First-principles data

formula	space group	system	functional	remark	defect formation energy [eV]
Mg2Cd2S3Se	Cmmm, no. 65	neutral Se vacancy (V(Se)), 32-atom host supercell, chemical potentials taken from the elemental phases	HSE	doubtful: it includes the strain energy of another functional's geometry	2.84
In5GaN5Sb	P3m1	neutral N vacancy (site 4 of 5), 36-atom cell, from the pure elements	WC	doubtful: it includes the strain energy of another functional's geometry	1.75
BaZnGa	P-6m2, no. 187	neutral Ga vacancy (V(Ga)), 24-atom host supercell, chemical potentials taken from the elemental phases	r²SCAN	-	1.12
CsIn3	F222, no. 22	neutral In vacancy (V(In)) (6-fold site), supercell of 24 atoms, under indium-rich conditions	GGA-PBEsol	doubtful: a label or description may not fit the structure that was computed	0.70
AuNiSb	F-43m, no. 216	neutral Sb vacancy (V(Sb)), 24-atom host supercell, chemical potentials taken from the elemental phases	PET-OMAD-S (machine-learned potential)	-	2.89
Y2Pt2Bi	P4/mbm, no. 127	neutral Pt on the Y site (Pt(Y)), 30-atom host supercell, chemical potentials taken from the elemental phases	SOGGA	doubtful: it includes the strain energy of another functional's geometry	3.16
SnGe3Te4	Pm, no. 6	neutral Sn vacancy (V(Sn)), 32-atom host supercell, chemical potentials taken from the elemental phases	SevenNet-l3i5 (machine-learned potential)	doubtful: it includes the strain energy of another functional's geometry	0.45
TiTaGe	P31m, no. 157	neutral Ge vacancy (V(Ge)) (9-fold site), 27-atom host supercell, chemical potentials taken from the elemental phases	r2SCAN+SOC	doubtful: it includes the strain energy of another functional's geometry	3.02